DFT results

Crystal; Space group; Theory; Magnon bandwidth by the fit to orders [meV]; Curie-Weiss temperature by the fit to orders [K]; Mean-field Curie temperature by the fit to orders [K]; Spin-wave stiffness by the fit to orders [meV Å²]
SrCrF4; I4/mcm; r2SCAN+U fit to orders; 2; 8; 8.0; 2
rhombohedral KCrF6; R-3; r2SCAN+U fit to orders; 2; 2; 2.0; 4